Compound & Space group & Case & Method & Remark & Result \\
\hline
ZnCdSSe & R3m, no. 160 & -1% biaxial strain in the (0001) plane & DFT-PBEsol & without LO-TO splitting & top optical phonon 278 cm⁻¹ \\
scheelite-type BiAsO4 & - & +2% biaxial strain in the (001) plane, other dimensions held & DFT-PBE & - & mean electron mass 0.56 electron masses \\
NiTi2ZrSi4 & Pm, no. 6 & - & DFT-PBEsol & - & density 4.934 g/cm³; mean distance to the nearest neighbour 2.415 Å; lattice constant a 4.932 Å; lattice constant b 3.711 Å; lattice constant c 6.681 Å; β of the conventional cell 99.83 ° \\
Ge2SiN4 & Pm, no. 6 & - & DFT-PBEsol & - & volume 11.7 Å³ per atom \\